| Crystal | Symmetry | Case | Functional | Remark | Result |
|---|---|---|---|---|---|
| tetragonal In4Pd2Rh | I4/mmm, tetragonal | neutral C_i, 28-atom cell | optB88-vdW | - | density of states N(E) averaged over approximately E_F ± 0.4 eV 0.458 states/eV per atom |
| cubic Al2Np | Fd-3m, cubic | Sr_Np, 25% Sr | GGA-PBEsol | - | density of states N(E) averaged over approximately E_F ± 0.4 eV 1.664 states/eV per atom; electron spin polarization in an energy window around E_F 67.98 %; total spin moment per cell 12.75 μ_B; maximum atom-resolved spin moment 3.725 μ_B |
| hexagonal In2NiIrMg4 | P-6m2, hexagonal | - | WC | - | density of states N(E) averaged over approximately E_F ± 0.4 eV 0.495 states/eV per atom |
| hexagonal Ru12Sc2P7 | P-6, hexagonal | - | r2SCAN+D3(BJ) | - | density of states N(E) averaged over approximately E_F ± 0.4 eV 0.484 states/eV per atom |
| hexagonal Sn3Pd2RuMg3 | P-62m, hexagonal | - | GGA-PBEsol | - | density of states N(E) averaged over approximately E_F ± 0.4 eV 0.424 states/eV per atom |
| hexagonal Mn3Cu9La2P7 | P-6, hexagonal | Te_P (next to 3 Cu and 6 Mn), 1 in 14 | GGA-PBEsol | not the ground state | density of states N(E) averaged over approximately E_F ± 0.4 eV 0.430 states/eV per atom; electron spin polarization in an energy window around E_F -16.80 %; total spin moment per cell 21.37 μ_B; maximum atom-resolved spin moment 3.174 μ_B |
| hexagonal Al2Cu4HfSr | P-6m2, hexagonal | Au_Cu (7-fold site), 1 in 16 | GGA-PBEsol | - | density of states N(E) averaged over approximately E_F ± 0.4 eV 0.463 states/eV per atom |
| Ba2Au6Ge3 | P31m | neutral Ge-on-Au antisite (4-fold site), 33-atom cell | HSE | - | density of states N(E) averaged over approximately E_F ± 0.4 eV 0.338 states/eV per atom |